Calculated properties

crystal  space group  system  theory  remark  result
wurtzite GaN  P63mc  Al on Ga's site next to interstitial N, charge +1, spin 1, about Cs symmetry, nucleus: Al with 4 N at 1.85 to 1.90 Å, part of the defect, 2.69 Å from the atom with the most spin  r²SCAN on HSE06 geometries  -  ²⁷Al quadrupolar coupling constant 12.9 MHz; atomic spin population (Voronoi partitioning) 0.036 electrons
InGaZnO$_{4}$ in the amorphous state  -  O atom (neighbours Ga at 1.86 Å (which has 5 O), In at 2.14 Å (5 O), In at 2.17 Å (4 O); 3.58 Å from the defect) at an O vacancy holding one H (charge 0; as H on metal; the missing O was bonded to 1 In, 1 Ga and 1 Zn; nearest metals Ga at 1.8 Å, In at 2.0 Å, Zn at 2.5 Å, Zn at 2.8 Å and Ga at 3.6 Å)  LAK on r²SCAN geometries  a learned potential made the glass; it may ionize in a larger cell; this form is never the stable one in HSE06  spin-up minus spin-down s-electron count in the atomic PAW sphere 0.007 electrons; p contribution to the atom's net spin in its projector augmented-wave (PAW) sphere 0.060 electrons
clean Ru(0001)  -  (2,4-dimethylpentadienyl)(ethylcyclopentadienyl)ruthenium adsorbed on a full inhibitor layer of butylphosphonic acid (bound by BuPO3H2 → PC4H10O3* + ½ H2; 5.7 per nm²), less one molecule per cell,, at a gas pressure of 10 Pa, in a 1.57 nm² simulation cell  transition-state theory on rev-vdW-DF2//r²SCAN+rVV10  not checked against measurements; the reference layer relaxed to a lower form; with estimated vibrations  log10 θ$_{eq}$ of the intact molecule at 250 °C, neglecting reactions -11.0
gas-phase reaction Al(N(CH3)2)(CH3)2 → Al(CH3)2 + N(CH3)2  -  -  optB88-vdW//PBE0-D3(BJ)  not checked against measurements  enthalpy change for the reaction at 298 K 375.7 kJ mol⁻¹
asymmetric 51.7° grain boundary (6 -8 5)/(2 0 -1) (Σ25) in fluorite CoSi2  -  -  r²SCAN + Landauer transport  this method missed its lab check on pure metals' clean boundaries; may depend on the cell's size  areal resistance 2.08 fΩ m²; mean reflection coefficient for electrons arriving from the (6 -8 5) grain 63.3 %; mean reflection coefficient for electrons arriving from the (2 0 -1) grain 62.2 %; G/A (Landauer) 0.3018 ×10¹⁵ S/m²
otherwise clean mixed-dimer GaP(001)-(2×4) surface  -  reaction CH3* + H* → CH4(g) (recombinative desorption) at the two atoms of one dimer (Ga-CH3 and P-H), periodic surface cell, 2.36 nm²  transition-state theory on HSE06-D3(BJ)//r²SCAN+rVV10  r2SCAN+rVV10 missed its lab check on barriers; a higher saddle may lie on the way; the surface rearranged as it relaxed  common logarithm of the reaction rate constant over the barrier (s⁻¹) at T = 400 °C 1.0; common logarithm of the reaction rate constant over the barrier (s⁻¹) at T = 550 °C 3.2; common logarithm of the reaction rate constant over the barrier (s⁻¹) at T = 700 °C 4.8
O diffusion along the Σ3 (112)[1-10] symmetric tilt grain boundary in fcc Rh  -  -  RPBE  the same calculation in r2SCAN missed its lab check  excess energy of O on a substitutional site over the most favorable O configuration there 0.63 eV; energy penalty for interstitial occupancy by O relative to its most stable state there 0.00 eV
a-In–Ga–Zn–O with cation ratio In:Ga:Zn = 2:1:2  -  In atom (neighbours O at 2.10, 2.12, 2.13, 2.14 and 2.18 Å; nearest metal Zn at 2.97 Å; 2.17 Å from the defect) at an O vacancy (charge +2; the missing O was bonded to 3 In; nearest metals In at 2.2 Å, In at 2.9 Å, In at 3.0 Å, Zn at 3.1 Å and Ga at 3.6 Å)  LAK on r²SCAN geometries  such values missed their lab check, which had only other elements; a learned potential made the glass  C_Q (e²qQ/h) of ¹¹⁵In 218 MHz; quadrupolar asymmetry parameter η$_{Q}$ 0.23
perovskite PbSnO3  -  stress-free, space group R3c, pseudocubic axes a ≤ b ≤ c  PBEsol on r²SCAN+rVV10 geometries  not checked against measurements  average Born effective charge of Pb along the a axis 3.60 e; average Born effective charge of Pb along the b axis 3.60 e; average c-axis Born charge of lead 3.60 e; average Born effective charge of Sn along the a axis 4.46 e; average Born effective charge of Sn along the b axis 4.46 e; average c-axis Born charge of tin 4.46 e
gaseous BF(OH2)  -  name: aquafluoroboron  r²SCAN-D4//ωB97X-D3(BJ)  not checked against measurements  vertical detachment energy of the anion (weakly bound fragments) 1.47 eV
elementary step Al(C$_{2}$H$_{5}$)$_{3}$* → Al(C$_{2}$H$_{5}$)$_{2}$* + C$_{2}$H$_{5}$* on CoAl(110) with mixed Al/Co termination  -  -  r²SCAN+rVV10//rev-vdW-DF2  the same calculation in rev-vdW-DF2 missed its lab check; no saddle, as the path falls straight to the products; the slab's lower magnetic state isn't used; the top lies below the separated reactants or products  barrier along the proposed path, relative to the adsorbed reactant -0.13 eV; maximum energy along the proposed reaction path, relative to the gas-phase reactant -2.02 eV
the gas-phase dissociation W(vinyl)Cl5 → WCl5 + C2H3  -  -  ωB97M-V//ωB97X-D3(BJ)  not checked against measurements  bond dissociation energy D_0 1.23 eV
ClF$_{3}$ precursor or gas species adsorbed on hydroxylated anatase TiO$_{2}$(001), terminal OH site density 4.7/nm²  -  not dissociated, surface concentration 0.78E14 cm-2  r²SCAN+rVV10  partly dissociated, with a bond stretched by over 18%; the real surface's reconstruction is left out  substrate deformation energy E$_{def}$,sub 2.00 eV; deformation energy of the adsorbate 1.71 eV; interaction term of the adsorption energy, with adsorbate and surface in their deformed geometries -4.83 eV; nonlocal correlation contribution to the adsorption energy (dispersion) -0.33 eV; ZPE change on adsorption 0.03 eV; highest harmonic vibrational frequency of the adsorbate 627 cm-1
aqueous conversion of [Cu(NO3)2(H2O)2]⁻ (tetrahedral, singlet, ligand bound by 2 O) to [Cu(NO3)2]⁻ (linear, singlet, ligand bound by 2 O)  -  balanced by liquid water; ligand, in any protonation state: nitrate  ωB97M-V/SMD//B3LYP-D4 with no outer waters  not checked against measurements  ΔG°(25 °C) -13.1 kJ mol⁻¹
peroxide state of self-trapped holes (charge +2) in amorphous In-Ga oxide with cation ratio In:Ga = 1:1  -  on atoms within a few Å of an O site at the VBM, initially bonded to Ga (1.87 Å), In (2.04 Å) and In (2.23 Å)  HSE06  a learned potential made the glass; not checked against measurements, and a related check on crystals missed; one site in one model  charge-state transition level (0/+2) under the CBM 1.14 eV; charge-state transition level (0/+2) referenced to the VBM 1.45 eV
otherwise clean Si(001)-2×1 with one C atom at the nearest like top-layer site not bonded to the site  -  reaction SiH2Cl* → SiH2* + Cl* (decomposition of an adsorbed fragment; the group's Cl moves to a surface Si atom that is three or more bonds from its site, and its Si atom bonds to a surface Si atom that is two bonds from its site) at the two atoms of one dimer (Si-SiH2Cl and Si-Cl), periodic surface cell, 2.36 nm²  r²SCAN+rVV10  this method missed its lab check on barriers; a state with two lone dangling bonds may have a lower, spin-polarized form  activation energy 0.61 eV; reverse barrier 1.26 eV